DFT results

Within Boltzmann equation in PET-MAD, on a structure that the potential relaxed and DFT didn't, hexagonal ZrO (temperature: 300) (remark: without scattering by electrons; metallic, and in good metals electrons carry most of the heat; the lattice part leaves out scattering by electrons, so may be too high) is found to have a κ_lat along the b axis at room temperature from the phonon Boltzmann equation with a machine-learned potential of 30.71 W/mK and a MLIP-based BTE lattice thermal conductivity along c at room temperature of 34.28 W/mK.